DFT results

crystal, case, method, result
pair of neutral Re and Tl atoms in vacuum, most stable electronic state found within the spin-unrestricted approach, scalar-relativistic r²SCAN, difference between the numbers of majority- and minority-spin electrons at 2.4 Å 4
pair of neutral La and Re atoms in vacuum, most stable electronic state found within the spin-unrestricted approach, scalar-relativistic r²SCAN, difference between the numbers of majority- and minority-spin electrons at 1.2 Å 0.00; difference between the numbers of majority- and minority-spin electrons at 1.3 Å 0.00; difference between the numbers of majority- and minority-spin electrons at 1.4 Å 0.00; difference between the numbers of majority- and minority-spin electrons at 1.5 Å 0.00; difference between the numbers of majority- and minority-spin electrons at 1.6 Å 0.00; difference between the numbers of majority- and minority-spin electrons at 1.8 Å 2